r2SCAN+rVV10//rev-vdW-DF2 run on the reaction BCl3* → BCl2* + Cl* on Mo(110) (remark: the same calculation in rev-vdW-DF2 missed its lab check) finished: reaction barrier measured from the adsorbed reactant = 0.08 eV, transition-state energy relative to the gas-phase reactant = -2.31 eV
optB88-vdW//rev-vdW-DF2 run on decomposition of adsorbed CF2C(O)CC(CF3)O to adsorbed CC(CF3)O and adsorbed CF2CO on the Rh(211) surface (remark: the same calculation in rev-vdW-DF2 missed its lab check) finished: reaction barrier measured from the adsorbed reactant = 0.98 eV
optB88-vdW//rev-vdW-DF2 run on surface reaction SiH2Cl2_ads → SiHCl2_ads + H_ads on C54-type TiSi2(131) terminated by both Si and Ti atoms (axis convention a < b < c) (remark: the same calculation in rev-vdW-DF2 missed its lab check; it probably has a faster way to split) finished: reaction barrier measured from the adsorbed reactant = 0.00 eV, transition-state energy relative to the gas-phase reactant = -1.58 eV
rev-vdW-DF2 run on cyclo[CCCHCHCHCH](a) → cyclo[CCCCHCHCH](a) + H(a) step on a RuAl(100) slab with Al termination (remark: this method missed its lab check) finished: reaction barrier measured from the adsorbed reactant = 1.61 eV
RPBE//rev-vdW-DF2 run on dissociation of adsorbed OCHC(O)O into adsorbed OC(O)CO and H on Cu(111) finished: reaction barrier measured from the adsorbed reactant = 1.50 eV
optB88-vdW//rev-vdW-DF2 run on reaction Ru(EtCp)2* → Ru(EtCp)* + (EtCp)* on Ru(0001) precovered with 7.5 NH per nm², 1.59 nm² cell (remark: the same calculation in rev-vdW-DF2 missed its lab check on clean surfaces' barriers; a lower path, on which other bonds change too, may exist; the path may rise further; only an estimate, as no saddle converged) finished: reaction barrier measured from the adsorbed reactant = 2.43 eV, transition-state energy relative to the gas-phase reactant = 1.10 eV
RPBE//rev-vdW-DF2 run on reaction Ir(MeCp)* → Ir* + (MeCp)* on Ir(111) (remark: DFT didn't follow the whole path) finished: reaction barrier measured from the adsorbed reactant = 2.04 eV
r2SCAN+rVV10//rev-vdW-DF2 run on reaction Al(acac)* → Al* + acac* on Al-terminated θ-CuAl2(001), acac: acetylacetonate (remark: the same calculation in rev-vdW-DF2 missed its lab check; the surface itself rearranges; DFT didn't follow the whole path) finished: reaction barrier measured from the adsorbed reactant = 0.76 eV
r2SCAN+rVV10//rev-vdW-DF2 run on the reaction Zr(Cp)* → Zr(cyclo[CCHCHCHCH])* + H* on Si-terminated ZrSi2(021) (axes c < a < b) (remark: the same calculation in rev-vdW-DF2 missed its lab check) finished: reaction barrier measured from the adsorbed reactant = 1.88 eV
optB88-vdW//rev-vdW-DF2 run on the reaction cyclo[CH(Si)CHCHCHCH]* → (Cp)* + Si* on Ni/Si-terminated NiSi(111) (remark: the same calculation in rev-vdW-DF2 missed its lab check) finished: reaction barrier measured from the adsorbed reactant = 0.39 eV
rev-vdW-DF2 run on splitting of SiH3OC(CH3)(CHC(CH3)(O))* on Ni(111) into co-product adsorbates acetylacetonate (acac*) and SiH3*, acac: acetylacetonate (remark: this method missed its lab check; a lower, chelated state may have been missed; the path may rise further; it probably has a faster way to split; only an estimate, as no saddle converged) finished: reaction barrier measured from the adsorbed reactant = 0.20 eV
r2SCAN+rVV10//rev-vdW-DF2 run on bond-breaking step that turns adsorbed Al(CH3)Cl2 into adsorbed Al(CH3)Cl plus chlorine adatom on Al/Ir-terminated IrAl(110) (remark: the same calculation in rev-vdW-DF2 missed its lab check) finished: reaction barrier measured from the adsorbed reactant = 0.13 eV, transition-state energy relative to the gas-phase reactant = -2.02 eV
rev-vdW-DF2 run on the reaction AlClI2* → AlI2* + Cl* on Al/Sc-terminated Al3Sc(111) (remark: this method missed its lab check) finished: reaction barrier measured from the adsorbed reactant = 0.32 eV, transition-state energy relative to the gas-phase reactant = -2.01 eV
optB88-vdW//rev-vdW-DF2 run on the reaction Co(PF3)2* → Co(PF3)* + PF3* on Al/Co-terminated CoAl(110) (remark: the same calculation in rev-vdW-DF2 missed its lab check; an earlier saddle may be higher; the saddle is mainly another motion than the bond's breaking) finished: reaction barrier measured from the adsorbed reactant = 0.28 eV
r2SCAN+rVV10//rev-vdW-DF2 run on the reaction CH3C(CH)NH2* → CH3C(CH)NH* + H* on Si-terminated CoSi2(111) (remark: the same calculation in rev-vdW-DF2 missed its lab check) finished: reaction barrier measured from the adsorbed reactant = 0.81 eV
r2SCAN+rVV10//rev-vdW-DF2 run on reaction Ti(CH3CH(CH2)CH3)CpCl2* → TiCpCl2* + CH3CH(CH2)CH3* on Al-terminated Al3Ti(110) (remark: the same calculation in rev-vdW-DF2 missed its lab check; may include the slab's own magnetism; the saddle is mainly another motion than the bond's breaking) finished: reaction barrier measured from the adsorbed reactant = 0.63 eV